rev-vdW-DF2 predicts that the band of the twist of GeH2 bonded to Ge and Si (one mode per cell) at the reacting site after the step Ge2H6(g) → Ge2H5* + H* (at two bonded surface atoms (bare Si and bare Si)) on otherwise H-passivated (110) surface of Si (1.3 nm² cell) (remark: not checked against measurements; the product may have lower forms) has an absolute IR intensity A per cell (E-field perpendicular to the surface) of 6.8 km/mol.

rev-vdW-DF2 predicts that the band of the Mo-O stretch of O bonded to Mo (one mode per cell) at the reacting site after the step O-MoOCl3* + NH3 → O-MoOCl2(NH2)* + HCl (earlier: MoOCl4 binds at O-H and loses Cl as HCl) on α-cristobalite SiO2(101) with 4.9 single silanols per nm² (1.6 nm² cell) (remark: not checked against measurements; the product may have lower forms) has an absolute IR intensity A per cell (E-field perpendicular to the surface) of 0.5 km/mol.

rev-vdW-DF2 gives the band of the antisymmetric C-H stretch of CH3 bonded to Al and Hf (one mode per cell) at the reacting site after the step O-H* + AlMe3 → O-AlMe2* + CH4 on OH-covered monoclinic HfO2(-111) (2.3 terminal OH nm⁻², 2.3 bridging OH nm⁻²) (1.3 nm² cell) (remark: not checked against measurements; the product may have lower forms) an absolute IR intensity A per cell (E-field perpendicular to the surface) of 0.1 km/mol.

rev-vdW-DF2 gives the band of the O-H stretch of OH bonded to Ga (one mode per cell) at the reacting site after the step O-MoO2Cl* + H2O → O-MoO2(OH)* + HCl (earlier: MoO2Cl2 binds at O-H and loses Cl as HCl) on a-InGaZnO4 terminated by OH at an areal density of 6.9 nm⁻² (1.2 nm² cell) (remark: not checked against measurements; one small patch, and a learned potential made the glass; the product may have lower forms) an absolute IR intensity A per cell (E-field perpendicular to the surface) of 11 km/mol.

r2SCAN+rVV10 predicts that the band of the wag of NH2 bonded to Hf and Si (mixed with the symmetric N-C stretch of CH3 bonded to N; one mode per cell) at the reacting site after the step N-H* + Hf(NMe2)4 → N-Hf(NMe2)3* + HNMe2 on (10-10) surface of β-Si3N4 bearing 4.5 NH2 and 4.5 NH per square nanometer (1.3 nm² cell) (remark: not checked against measurements; the product may have lower forms) has an absolute IR intensity A per cell (E-field perpendicular to the surface) of 79 km/mol.

rev-vdW-DF2 predicts that the band of the antisymmetric C-H stretch of CH3 bonded to N (the 2nd highest in wavenumber of 3 such; 3 modes per cell) at the reacting site after the step Si-H* + Hf(NMe2)4 → Si-Hf(NMe2)3* + HNMe2 on 4H-SiC(0001), with one H on each top Si atom (1.0 nm² cell) (remark: not checked against measurements; the product may have lower forms) has an absolute IR intensity A per cell (E-field perpendicular to the surface) of 3.6 km/mol.

r2SCAN+rVV10 gives the band of the antisymmetric Mo-F stretch of F bonded to Mo (mixed with the Mo-O stretch of OH bonded to Mo; the higher in wavenumber of 2 such; one mode per cell) at the reacting site after the step O-MoF5* + H2O → O-MoF4(OH)* + HF (earlier: MoF6 binds at O-H and loses F as HF) on hydroxylated α-Al2O3(0001) (15.3 bridging OH/nm²) (1.4 nm² cell) (remark: not checked against measurements; the product may have lower forms; less sure, as it couples to atoms that were held) an absolute IR intensity A per cell (E-field perpendicular to the surface) of 14 km/mol.

PBEsol predicts that the band of the up-and-down vibration of H bonded to three Ir (one mode per cell) at the reacting site after the step SiHMe3 → SiMe3* + H* on bare Ir(111) (1.0 nm² cell) (remark: not checked against measurements; the product may have lower forms) has an absolute IR intensity A per cell (E-field perpendicular to the surface) of 0.0 km/mol.